Computed values

MnB [Cmcm], (001) surface, 17.6-Å-thick slab; PET-OMat-S (machine-learned potential); surface energy per unit area: 3.14 J m⁻²
Au₅Pt₄ [I4/mmm]; r²SCAN; lattice parameter along the a axis: 8.626 Å; length of lattice vector c: 3.985 Å; mass density: 19.77 g/cm3; mean distance to the closest neighbouring atom: 2.803 Å; shortest nearest-neighbor distance: 2.762 Å